First-principles data

Compound  Space group  System  Functional  Volume per atom [Å3/atom]
Al2CoLa  Cmmm  -  PET-OMat-S (machine-learned potential)  20.3
ordered W0.25Mo0.75O2  P-6m2  -  rev-vdW-DF2  11.5
Ga9Co3Ho2  Cmcm  -  GGA-PBE  15.8
ordered Ge1.5Si1.5N4  Imm2  +2% (001) biaxial strain  PET-OMat-S+D3(BJ) (machine-learned potential)  9.3